First-principles data

formula & case & method & remark & result \\
\hline
short-circuited Pt(001)/BaTiO3(001)/Pt(001) capacitor with a tetragonal P4mm film & 17 cation planes, terminated in BaO, fcc platinum electrodes lattice-matched to the film, ideally abrupt single domain, all top-interface outermost cations Pb-substituted, polarization directed away from the top interface, numbering from the interface P points away from & r²SCAN+rVV10 & not checked against measurements & out-of-plane polar cation-anion offset in cation plane 13 0.14 Å; out-of-plane polar cation-anion offset in cation plane 14 0.15 Å; out-of-plane polar cation-anion offset in cation plane 15 0.15 Å; out-of-plane polar cation-anion offset in cation plane 16 0.15 Å; out-of-plane polar cation-anion offset in cation plane 17 0.17 Å \\
short-circuited Fe(001)/BaTiO3(001)/Fe(001) capacitor with a tetragonal P4mm film & 16 cation planes thick, ending in TiO2 below and BaO above, bcc Fe strained to fit the film, abrupt single-domain model, polarized away from the top interface, planes counted from the interface that the polarization points away from & r²SCAN+rVV10 & not checked against measurements & out-of-plane polar cation-anion offset in cation plane 13 0.10 Å; out-of-plane polar cation-anion offset in cation plane 14 0.11 Å; out-of-plane polar cation-anion offset in cation plane 15 0.10 Å; out-of-plane polar cation-anion offset in cation plane 16 0.05 Å \\
a shorted capacitor of tetragonal (P4mm) KNbO3 (001) between SrO-ended SrNbO3(001) electrodes & 17 cation planes thick, ending in NbO2, cubic perovskite SrNbO3 strained to fit the film, started as one domain, polarity named as it started, planes counted from the interface that the polarization points away from & r²SCAN+rVV10 & not checked against measurements; the film split into two opposed domains, so its polarization and field are only means & out-of-plane polar cation-anion offset in cation plane 13 -0.10 Å; out-of-plane polar cation-anion offset in cation plane 14 -0.09 Å; out-of-plane polar cation-anion offset in cation plane 15 -0.17 Å; out-of-plane polar cation-anion offset in cation plane 16 -0.20 Å; out-of-plane polar cation-anion offset in cation plane 17 -0.25 Å \\
short-circuited Pt(001)/PbZr0.5Ti0.5O3(001)/Pt(001) capacitor with a tetragonal P4mm film & 16 cation planes thick, ending in (Zr,Ti)O2 below and PbO above, ordered alloy, fcc Pt strained to fit the film, abrupt single-domain model, polarized toward the top interface, planes counted from the interface that the polarization points away from & r²SCAN+rVV10 & not checked against measurements & out-of-plane polar cation-anion offset in cation plane 13 0.35 Å; out-of-plane polar cation-anion offset in cation plane 14 0.46 Å; out-of-plane polar cation-anion offset in cation plane 15 0.36 Å; out-of-plane polar cation-anion offset in cation plane 16 0.53 Å \\